{"compound": "chalcopyrite zinc germanium phosphide", "space_group": "#122", "method": "r2SCAN+rVV10", "energy of formation [eV per atom]": -0.28, "measured": "formation enthalpy -96.7 kJ/mol"}
{"compound": "triclinic MnInO(AsO4)", "space_group": "#2", "method": "r2SCAN+U+rVV10", "energy of formation [eV per atom]": -1.80}
{"compound": "monoclinic silver antimonate (AgSbO3)", "space_group": "#12", "method": "r2SCAN", "energy of formation [eV per atom]": -1.14}
{"compound": "Gd2Zr2O7", "space_group": "Fd-3m", "method": "r2SCAN", "energy of formation [eV per atom]": -3.75}
{"compound": "tetragonal BaCu2S2 (barium copper sulfide)", "space_group": "#141", "method": "r2SCAN", "energy of formation [eV per atom]": -1.08}
{"compound": "triclinic ZrMoO5 (zirconium molybdenum oxide)", "space_group": "#2", "method": "r2SCAN+rVV10", "energy of formation [eV per atom]": -2.80}
{"compound": "orthorhombic Ba2GeTe2Se2", "space_group": "#62", "method": "r2SCAN+rVV10", "energy of formation [eV per atom]": -1.41}
{"compound": "hexagonal intermetallic K2Ag", "space_group": "#191", "method": "r2SCAN", "energy of formation [eV per atom]": 0.22}
{"compound": "orthorhombic intermetallic MnCoRu6", "space_group": "#25", "method": "r2SCAN", "energy of formation [eV per atom]": 0.04}
{"compound": "orthorhombic SnGeO", "space_group": "#63", "method": "r2SCAN+rVV10", "energy of formation [eV per atom]": -0.91}
{"compound": "triclinic MnAl3Ge (manganese aluminum germanide)", "space_group": "#1", "method": "r2SCAN", "energy of formation [eV per atom]": 0.00}
{"compound": "monoclinic Ga2TaO3 (gallium tantalum oxide)", "space_group": "#3", "method": "r2SCAN", "energy of formation [eV per atom]": -2.03}
{"compound": "monoclinic LaCuTe2 (lanthanum copper telluride)", "space_group": "#14", "system": "NSP calculation", "method": "r2SCAN", "energy of formation [eV per atom]": -1.19}
{"compound": "tetragonal NaSrGeRuO6", "space_group": "#129", "method": "r2SCAN", "energy of formation [eV per atom]": -1.87}
{"compound": "MoGa2Si", "space_group": "C2/c", "method": "r2SCAN", "energy of formation [eV per atom]": -0.17}
{"compound": "orthorhombic Mg3SnP2Se2", "space_group": "#26", "method": "r2SCAN", "energy of formation [eV per atom]": -0.94}
{"compound": "Bi3NiO6", "space_group": "P-1", "method": "r2SCAN+U+rVV10", "energy of formation [eV per atom]": -1.18}
{"compound": "trigonal CaAlGe3 (calcium aluminum germanide)", "space_group": "#164", "method": "r2SCAN", "energy of formation [eV per atom]": -0.37}
{"compound": "rhombohedral barium manganate(V) (Ba3Mn2O8)", "space_group": "#166", "method": "r2SCAN+U", "energy of formation [eV per atom]": -2.46}
{"compound": "monoclinic Cs4BiCu6SbF22", "space_group": "#6", "method": "r2SCAN+U", "energy of formation [eV per atom]": -2.33}
{"compound": "FeGaB", "space_group": "P-6m2", "method": "r2SCAN", "energy of formation [eV per atom]": -0.11}
{"compound": "hexagonal intermetallic Pa2CoAl3", "space_group": "#194", "system": "NSP calculation", "method": "r2SCAN", "energy of formation [eV per atom]": -0.32}
{"compound": "triclinic Cu3ZnO4 (copper zinc oxide)", "space_group": "#2", "method": "r2SCAN", "energy of formation [eV per atom]": -0.95}
{"compound": "triclinic Mg2Rh2O5 (magnesium rhodium oxide)", "space_group": "#1", "system": "NSP calculation", "method": "r2SCAN+U", "energy of formation [eV per atom]": -1.86}
{"compound": "monoclinic YIn4N5 (yttrium indium nitride)", "space_group": "#4", "method": "r2SCAN", "energy of formation [eV per atom]": -0.42}
{"compound": "tetragonal Li4HgNiO3 (lithium mercury nickel oxide)", "space_group": "#123", "method": "r2SCAN", "energy of formation [eV per atom]": -1.45}
{"compound": "cubic K2OsNbO6 (potassium osmium niobium oxide)", "space_group": "#225", "method": "r2SCAN+rVV10", "energy of formation [eV per atom]": -2.19}
{"compound": "hexagonal beryllium nitride (Be3N2)", "space_group": "#194", "method": "r2SCAN+rVV10", "energy of formation [eV per atom]": -1.23, "measured": "formation enthalpy -136.5 kcal/mol, or -1.184 eV/atom (β, hexagonal, 298 K)"}
{"compound": "tetragonal NaVS2 (sodium vanadium sulfide)", "space_group": "#122", "method": "r2SCAN", "energy of formation [eV per atom]": -1.19}
{"compound": "triclinic SrMnO2(SO4)", "space_group": "#2", "method": "r2SCAN+U", "energy of formation [eV per atom]": -2.19}
{"compound": "PbSi6", "space_group": "R-3", "method": "r2SCAN", "energy of formation [eV per atom]": 0.15}
{"compound": "orthorhombic silver orthovanadate (Ag3VO4)", "space_group": "#63", "method": "HSE06", "energy of formation [eV per atom]": -1.14}